Calculated properties

4H-silicon carbide in P6_3mc, hexagonal, substitutional N on the C site, 4H structure, h site of the C sublattice, defect charge +1, 1 × 10^20 defects per cm³, scattering by free carriers omitted, mean over directions by HSE06 (partly with r²SCAN force constants) + T-matrix and Boltzmann transport (remark: the same calculation in r2SCAN missed its lab check on dopants that give free carriers; the defect's scattering is probably a little low) → reduction in lattice thermal conductivity at 300 K 3.5 %, defect-induced thermal resistivity at 300 K 0.076 m K/kW